Simulation summary

Task: estimate the r2SCAN+rVV10 with HSE06 band edges result for a GaSe/Bi2Se3 heterobilayer (remark: this method failed a lab check: barrier for holes).
Answer: VBO (Bi2Se3 − GaSe) 0.095 eV

Q: What does r2SCAN+rVV10 with HSE06 band edges give for a GeH/BiTeI heterobilayer (remark: unreliable, as it has next to no gap; this method failed a lab check: barrier for holes)?
A: The VBO (BiTeI − GeH) is -1.177 eV.

Task: estimate the r2SCAN+rVV10 with HSE06 band edges result for a MgAl2Se4/SnS heterobilayer (remark: this method failed a lab check: barrier for holes).
Answer: VBO (SnS − MgAl2Se4) 0.348 eV

Q: What does r2SCAN+rVV10 with HSE06 band edges give for a HfSe2/BiClTe heterobilayer (remark: this method failed a lab check: barrier for holes)?
A: The VBO (BiClTe − HfSe2) is -0.027 eV.

Task: estimate the r2SCAN+rVV10 with HSE06 band edges result for a Bi2Te3/phosphorene heterobilayer (remark: this method failed a lab check: barrier for holes).
Answer: VBO (phosphorene − Bi2Te3) 0.196 eV

Task: estimate the r2SCAN+rVV10 with HSE06 band edges result for a Bi2Te3/MoSi2N4 heterobilayer (remark: this method failed a lab check: barrier for holes).
Answer: VBO (MoSi2N4 − Bi2Te3) -0.445 eV

Task: estimate the r2SCAN+rVV10 with HSE06 band edges result for a Bi2Te2Se/GaTe heterobilayer (remark: this method failed a lab check: barrier for holes).
Answer: VBO (GaTe − Bi2Te2Se) -0.083 eV

Task: estimate the r2SCAN+rVV10 with HSE06 band edges result for GeBi2Te4 on WSe2 (remark: this method failed a lab check: barrier for holes).
Answer: VBO (WSe2 − GeBi2Te4) 0.055 eV